Crystal, Space group, Functional, Mean atomic volume [Å^3/atom]
Ti2O5C2N2, #2, rev-vdW-DF2, 13.3